When the 36 In atoms in amorphous mixed oxide of indium, gallium and zinc in the atomic proportions 3:1:2 (melt-quench model no. 2, without defects) is calculated with r2SCAN with semicore states (remark: such values missed their lab check, which had only other elements; a learned potential made the glass), the average magnitude of the ¹¹⁵In quadrupole coupling constant C_Q over all In atoms is 209 MHz, the mean indium-115 quadrupolar coupling magnitude C_Q for the 17 atoms with 5 oxygen nearest neighbours is 241 MHz and the mean indium-115 quadrupolar coupling magnitude C_Q for the 18 atoms with 6 oxygen nearest neighbours is 178 MHz.

When the reaction HfCp(NMe2)3 → C11H22HfN3* + H* (by C-H scission; HfCp(NMe2)3 = (cyclopentadienyl)tris(dimethylamido)hafnium) at a full inhibitor layer of butanal (bound by butanal → C4H7O* + ½ H2; 3.8 per nm²) on pristine Ru(0001) (A = 1.57 nm² per cell) is calculated with rev-vdW-DF2//r2SCAN+rVV10 (remark: not checked against measurements; an unconfirmed saddle), the ETS relative to the separated reactants is 0.59 eV, the surface reaction barrier starting from the adsorbed state is 1.18 eV and the shift of the transition-state energy by the inhibitor, inhibited less uninhibited surface, each at its best site is 2.92 eV.